We ran rev-vdW-DF2 on the surface reaction CH3CH(CH3)NCH* + O* ⟶ CH3CH(CH3)NC* + OH* on the Ni(111) slab (remark: not checked against measurements) and found that its reaction energy with each species adsorbed separately is 0.04 eV.
We ran rev-vdW-DF2//r2SCAN+rVV10 on the reaction Mo(CO)6 → Mo(CO)5* + CO* at a full inhibitor layer of butanethiol (bound by BuSH → C4H9S* + ½ H2; 5.9 per nm²) on bare Mo(110) surface (1.54 nm² cell) (remark: not checked against measurements; other bonds change too; the inhibitors move aside, over an unknown barrier) and found that its reaction energy from the separated reactants to the adsorbed products is -0.32 eV.
We ran rev-vdW-DF2//r2SCAN+rVV10 on the reaction AlMe3 → C3H8Al* + H* (by C-H scission; AlMe3 = trimethylaluminium) at a full inhibitor layer of butanethiol (bound by BuSH → C4H9S* + ½ H2; 5.7 per nm²) on bare Ru(0001) surface (1.57 nm² cell) (remark: not checked against measurements; other bonds change too; the inhibitors move aside, over an unknown barrier) and found that its reaction energy from the separated reactants to the adsorbed products is 0.47 eV.
We ran RPBE//r2SCAN+rVV10 on the reaction HfCp2Cl2 → HfC10H8Cl* + H* + H* + Cl* (in which further bonds part too; HfCp2Cl2 = dichlorobis(cyclopentadienyl)hafnium) on bare W(110) surface (1.13 nm² cell) (remark: not checked against measurements; other bonds change too) and found that its annealed-surface reaction energy, separated reactants to adsorbed products is -2.74 eV.
When the surface reaction CH2CHCH* + O* ⟶ CH2CHC* + OH* on the Rh(111) slab is calculated with rev-vdW-DF2 (remark: not checked against measurements), the reaction energy with each species adsorbed separately is 0.07 eV.
We ran optB88-vdW//rev-vdW-DF2 on the reaction CH3NH2* → CH3* + NH2* on Al/Sc-terminated Al3Sc(111) (remark: not checked against measurements) and found that its reaction energy with each species adsorbed separately is -0.67 eV.
We ran HSE06-D3(BJ)//r2SCAN+rVV10 on the reaction Ru(tmm)(CO)3 → Ru(tmm)(CO)2* + CO (Ru(tmm)(CO)3 = tricarbonyl(trimethylenemethane)ruthenium) at a full inhibitor layer of acetic acid (bound by AcOH + OH* → C2H3O2* + H2O; 3.9 per nm²), less one molecule per cell, on a-Ta2O5 with a surface OH coverage of 4.7 per nm² (1.27 nm² cell) (remark: not checked against measurements; one patch of a glass that a learned potential made; other bonds change too; the slab has a lower form) and found that its reaction energy from the separated reactants to the adsorbed products is 0.25 eV and its reaction energy to the fully separated products, referenced to the separated reactants is 0.41 eV.
We ran HSE06-D3(BJ)//r2SCAN+rVV10 on the reaction [C4H10O3P]* + Mo(cht)(CO)3 → [C4H10O3P]Mo(cht)(CO)2* + CO (Mo(cht)(CO)3 = tricarbonyl(cycloheptatriene)molybdenum) at a full inhibitor layer of butylphosphonic acid (bound by BuPO3H2 + OH* → PC4H10O3* + H2O; 5.4 per nm²), less one molecule per cell, on a-Al2O3 with a surface OH coverage of 7.2 per nm² (1.11 nm² cell) (remark: not checked against measurements; one patch of a glass that a learned potential made; the reference layer relaxed to a lower form; the slab has a lower form) and found that its reaction energy from the separated reactants to the adsorbed products is 1.33 eV.